DFT results

[PBE0@PBE] Si2CO6 (space group C222): calculated smallest direct gap = 8.807 eV
[TPSS] HFeO2 (space group Pmn2_1) (remark: doubtful: it includes the strain energy of another functional's geometry): energy of formation = -1.07 eV/atom; vs lab value: HFeO2 (goethite, Pnma): formation enthalpy -133.85 kcal/mol, or -1.4511 eV/atom (298 K)
[PET-OMAD-S (machine-learned potential)] Au3Ga3Bi2 (space group Pmm2): lowest optical phonon at the zone centre (negative if imaginary) = 22.67 cm⁻¹
[GGA-PBEsol] CuAuZn2Ge2 (space group R3m), uniaxial [0001] strain of -1%: volume = 16.9 Å³/atom
[GGA-PBE] Na2CaNI (space group P4/mmm): volume = 23.3 Å³/atom
[r²SCAN] ScTaO4 (space group P-4m2): calculated band gap = 3.00 eV
[r²SCAN] GeC (space group P3m1), biaxial ε∥ = -4.5%, (0001) plane: lattice constant a = 3.081 Å, lattice constant c = 13.35 Å, density = 6.402 g/cm³, mean distance to the nearest neighbour = 1.913 Å, shortest distance from Ge to its first shell of neighbours = 1.913 Å, longest distance from Ge to its first shell of neighbours = 1.969 Å
[PBE+D3(BJ)] ordered MgS0.5Te0.5 (space group P3m1): lowest optical phonon at the zone centre (negative if imaginary) = 59.16 cm⁻¹
[r²SCAN] MgCd5S6 (space group P3m1): lowest optical phonon at the zone centre (negative if imaginary) = 27.01 cm⁻¹
[GGA-PBE] CdSnP2 (space group R3m), uniaxial [0001] strain of -1.5%: density of states within about 0.2 eV of the Fermi level = 0.143 states/eV per atom, energy relative to the unstrained cell = 1.509 meV/atom, uniaxial stress, positive in tension = -1.226 GPa
[r²SCAN+rVV10] SrPbHf2O6 (space group I-42m): calculated band gap = 3.96 eV
[vdW-DF-cx] ordered MoS0.5Se1.5, 2D sheet, uniaxially strained by -3% along a shortest lattice vector (remark: doubtful): electron affinity = 3.78 eV
[DFT-LDA] TiZrS4 (space group P3m1) (remark: without LO-TO splitting): top optical phonon = 372 cm-1
[PET-OMat-S (machine-learned potential)] cubic CsPbBr3 (space group Pm-3m), biaxial ε∥ = +3%, (111) plane: energy relative to the unstrained cell = 4.469 meV/atom, mean in-plane stress, positive in tension = 0.565 GPa
[SevenNet-l3i5 (machine-learned potential)] ScGaN2 (space group R-3m), +3% uniaxial strain along [11-20]: energy relative to the unstrained cell = 4.562 meV/atom, uniaxial stress, positive in tension = 4.448 GPa
[DFT-LDA] Te (space group Pm-3m), uniaxial [110] strain of -3%, laterally clamped: density of states within about 0.2 eV of the Fermi level = 0.569 states/eV per atom, mean Fermi velocity = 15.36 10⁵ m/s
[HSE06@PBE] ZnHgI4 (space group P-4m2), -1.6% uniaxial strain along [100]: calculated smallest direct gap = 2.473 eV
[Stillinger-Weber (force field)] Cd2HgSeTe2 (space group I-4m2): lowest optical phonon at the zone centre (negative if imaginary) = 53.89 cm⁻¹
[rev-vdW-DF2] NiCl2 (space group C2/m) (remark: not the ground state; doubtful): hole mass (harmonic mean over directions) = 1.594 m_e
[GGA-PBEsol] SrAl2HfO6 (space group R32) (remark: doubtful): hole mass (harmonic mean over directions) = 1.926 m_e
[PET-OMat-S (machine-learned potential)] Pb2CGe (space group P3m1): shear modulus (Hill average) = 13.77 GPa, Young's modulus (Hill average) = 37.53 GPa, elastic constant C11 = 58.99 GPa, elastic constant C12 = 35.83 GPa, elastic constant C13 = 38.76 GPa, elastic constant C33 = 67.99 GPa
[r²SCAN] CoNbSe4 (space group P-6m2), biaxial ε∥ = -1.5%, (0001) plane: density of states within about 0.2 eV of the Fermi level = 0.692 states/eV per atom
[PET-OMat-S (machine-learned potential)] NbTiV2Si4 (space group Pmmm), biaxial ε∥ = -1%, (010) plane: volume = 14.1 Å³/atom
[GGA-PBE] HgSiCSe, sheet: density of states within about 0.2 eV of the Fermi level = 0.419 states/eV per atom
[GGA-PBEsol] In2Ga2Al3As7 (space group I-4m2), cell parameters taken from In2Ga2Al3P7: hole mass (harmonic mean over directions) = 0.182 m_e
[PET-MAD-S 1.6 (machine-learned potential)] ZrTaSi2 (space group R-3m) (remark: without LO-TO splitting): top optical phonon = 375 cm-1
[GGA-PBE] NaLaZr2O6 (space group P4/mmm) (remark: doubtful): mean electron mass = 0.63 m_e
[PW91] InGaAlSb3 (space group Imm2) (remark: doubtful: it includes the strain energy of another functional's geometry): energy of formation = -0.16 eV/atom
[DFT-LDA] K2O6BrCl (space group R3m): mean electron mass = 0.98 m_e
[r²SCAN] CsAgO (space group Cmcm): calculated band gap = 1.65 eV
[PBE+D3(BJ)] IrSe2 (space group P-3m1), +1.2% biaxial strain in the (0001) plane: lattice constant a = 3.722 Å, lattice constant c = 4.928 Å, density = 9.832 g/cm³, mean distance to the nearest neighbour = 2.499 Å, shortest distance from Ir to its first shell of neighbours = 2.499 Å, longest distance from Ir to its first shell of neighbours = 2.499 Å
[PW91] Pb2HfTiO6 (space group P4mm), at 20 GPa: volume = 12.2 Å³/atom